formula	space group	method	result
BaCu2SnSeS3	P1, No. 1	r²SCAN+rVV10	mean force-constant self-term for Ba 65 N/m; mean force-constant self-term for Cu 75 N/m; mean force-constant self-term for Sn 210 N/m; mean force-constant self-term for Se 114 N/m; mean force-constant self-term for S 128 N/m
Sr4As2Te	Fd-3m, No. 227	r²SCAN+rVV10	mean force-constant self-term for Sr 70 N/m; mean force-constant self-term for As 84 N/m; mean force-constant self-term for Te 55 N/m